Calculated properties

- reaction Mo(PhEt)2* → Mo(PhEt)* + PhEt* on Mo(321) precovered with 7.8 H per nm², 1.67 nm² cell, PhEt: ethylbenzene: harmonic transition-state theory on optB88-vdW//rev-vdW-DF2 (remark: the same calculation in rev-vdW-DF2 missed its lab check on clean surfaces' barriers; an adsorbate's ring lies on the surface, and has nearly left its metal; DFT didn't follow the whole path; may be too fast, as any rise to the separated fragments isn't counted) log10(kf/s⁻¹) at 200 °C 9.2, log10(kf/s⁻¹) at 300 °C 9.9, log10(kf/s⁻¹) at 400 °C 10.4